Pt3As2 (space group Ibam) / r2SCAN meta-GGA / Pt 5d contribution to N(EF) in states per eV per Pt atom: 0.23 / As 4s contribution to N(EF) in states per eV per As atom: 0.034 / As 4p contribution to N(EF) in states per eV per As atom: 0.22
TaCo6Ga5 (space group Cmmm) / r2SCAN meta-GGA / Ta 5d contribution to N(EF) in states per eV per Ta atom: 0.35 / Co 3d contribution to N(EF) in states per eV per Co atom: 0.39 / Ga 4s contribution to N(EF) in states per eV per Ga atom: 0.021 / Ga 4p contribution to N(EF) in states per eV per Ga atom: 0.13
ZnRu2Hf (space group P4/mmm) / r2SCAN meta-GGA / Hf 5d contribution to N(EF) in states per eV per Hf atom: 0.26 / Ru 4d contribution to N(EF) in states per eV per Ru atom: 1.30 / Zn 3d contribution to N(EF) in states per eV per Zn atom: 0.040
Cu6As (space group R-3m) / r2SCAN meta-GGA / Cu 3d contribution to N(EF) in states per eV per Cu atom: 0.090 / As 4s contribution to N(EF) in states per eV per As atom: 0.035 / As 4p contribution to N(EF) in states per eV per As atom: 0.41
ZnNi2Th (space group R-3m) / r2SCAN meta-GGA / Th 6d contribution to N(EF) in states per eV per Th atom: 0.60 / Th 5f contribution to N(EF) in states per eV per Th atom: 0.21 / Ni 3d contribution to N(EF) in states per eV per Ni atom: 0.29 / Zn 3d contribution to N(EF) in states per eV per Zn atom: 0.014
GaCoSc2 (space group Fm-3m) / r2SCAN meta-GGA / Sc 3d contribution to N(EF) in states per eV per Sc atom: 0.51 / Co 3d contribution to N(EF) in states per eV per Co atom: 0.20 / Ga 4s contribution to N(EF) in states per eV per Ga atom: 0.010 / Ga 4p contribution to N(EF) in states per eV per Ga atom: 0.092
orthorhombic iron tetraboride / r2SCAN meta-GGA / Fe 3d contribution to N(EF) in states per eV per Fe atom: 0.77 / B 2p contribution to N(EF) in states per eV per B atom: 0.15
ScHfAg4 (space group P4/mmm) / r2SCAN meta-GGA / Sc 3d contribution to N(EF) in states per eV per Sc atom: 0.39 / Hf 5d contribution to N(EF) in states per eV per Hf atom: 0.65 / Ag 4d contribution to N(EF) in states per eV per Ag atom: 0.025
Mn2RhAu6 (space group C2/m) / r2SCAN meta-GGA / Mn 3d contribution to N(EF) in states per eV per Mn atom: 0.18 / Rh 4d contribution to N(EF) in states per eV per Rh atom: 0.57 / Au 5d contribution to N(EF) in states per eV per Au atom: 0.065
InIr2Ta2 (space group P4/mbm) / r2SCAN meta-GGA / Ta 5d contribution to N(EF) in states per eV per Ta atom: 0.66 / Ir 5d contribution to N(EF) in states per eV per Ir atom: 0.27 / In 5s contribution to N(EF) in states per eV per In atom: 0.054 / In 5p contribution to N(EF) in states per eV per In atom: 0.20
AlCo6Sc12 (space group Im-3) / r2SCAN meta-GGA / Sc 3d contribution to N(EF) in states per eV per Sc atom: 0.63 / Co 3d contribution to N(EF) in states per eV per Co atom: 0.51 / Al 3p contribution to N(EF) in states per eV per Al atom: 0.33
Al2Zn3Mg2 (space group C2/m) / r2SCAN meta-GGA / Zn 3d contribution to N(EF) in states per eV per Zn atom: 0.008 / Al 3p contribution to N(EF) in states per eV per Al atom: 0.33
PdSc2 (space group Pnma) / r2SCAN meta-GGA / Sc 3d contribution to N(EF) in states per eV per Sc atom: 1.18 / Pd 4d contribution to N(EF) in states per eV per Pd atom: 0.13
PtSc6Se2 (space group P-62m) / r2SCAN meta-GGA / Sc 3d contribution to N(EF) in states per eV per Sc atom: 1.28 / Pt 5d contribution to N(EF) in states per eV per Pt atom: 0.23 / Se 4p contribution to N(EF) in states per eV per Se atom: 0.044
Ho3InN (space group Pm-3m) / r2SCAN meta-GGA / Ho 5d contribution to N(EF) in states per eV per Ho atom: 0.57 / In 5s contribution to N(EF) in states per eV per In atom: 0.001 / In 5p contribution to N(EF) in states per eV per In atom: 0.011 / N 2p contribution to N(EF) in states per eV per N atom: 0.032
RhMg4Ca (space group Pmma) / r2SCAN meta-GGA / Ca 3d contribution to N(EF) in states per eV per Ca atom: 0.63 / Rh 4d contribution to N(EF) in states per eV per Rh atom: 0.45
Mo6CsTe7 (space group R-3) / r2SCAN+rVV10 / Mo 4d contribution to N(EF) in states per eV per Mo atom: 0.39 / Te 5s contribution to N(EF) in states per eV per Te atom: 0.005 / Te 5p contribution to N(EF) in states per eV per Te atom: 0.27
ZnNi5Te (space group P4/mmm) / r2SCAN meta-GGA / Ni 3d contribution to N(EF) in states per eV per Ni atom: 0.45 / Zn 3d contribution to N(EF) in states per eV per Zn atom: 0.006 / Te 5s contribution to N(EF) in states per eV per Te atom: 0.012 / Te 5p contribution to N(EF) in states per eV per Te atom: 0.18
InAu6CuBa2 (space group C2/m) / r2SCAN meta-GGA / Ba 5d contribution to N(EF) in states per eV per Ba atom: 0.50 / Cu 3d contribution to N(EF) in states per eV per Cu atom: 0.14 / Au 5d contribution to N(EF) in states per eV per Au atom: 0.076 / In 5s contribution to N(EF) in states per eV per In atom: 0.11 / In 5p contribution to N(EF) in states per eV per In atom: 0.61
Sc6RuAs2 (space group P-62m) / r2SCAN meta-GGA / Sc 3d contribution to N(EF) in states per eV per Sc atom: 0.84 / Ru 4d contribution to N(EF) in states per eV per Ru atom: 0.37 / As 4s contribution to N(EF) in states per eV per As atom: 0.007 / As 4p contribution to N(EF) in states per eV per As atom: 0.061
CrV2O6 (space group P42/mnm) / r2SCAN+U / Cr 3d contribution to N(EF) in states per eV per Cr atom: 0.052 / V 3d contribution to N(EF) in states per eV per V atom: 0.22 / O 2p contribution to N(EF) in states per eV per O atom: 0.040
Ir6Fe5W (space group Immm) / r2SCAN meta-GGA / W 5d contribution to N(EF) in states per eV per W atom: 0.69 / Fe 3d contribution to N(EF) in states per eV per Fe atom: 0.59 / Ir 5d contribution to N(EF) in states per eV per Ir atom: 0.47
In2PtBa6O (space group Fm-3m) / r2SCAN meta-GGA / Ba 5d contribution to N(EF) in states per eV per Ba atom: 0.42 / Pt 5d contribution to N(EF) in states per eV per Pt atom: 0.041 / In 5s contribution to N(EF) in states per eV per In atom: 0.022 / In 5p contribution to N(EF) in states per eV per In atom: 1.13 / O 2p contribution to N(EF) in states per eV per O atom: 0.011
NdRe4Si2 (space group Pnnm) / r2SCAN meta-GGA / Nd 5d contribution to N(EF) in states per eV per Nd atom: 0.22 / Re 5d contribution to N(EF) in states per eV per Re atom: 0.52 / Si 3p contribution to N(EF) in states per eV per Si atom: 0.10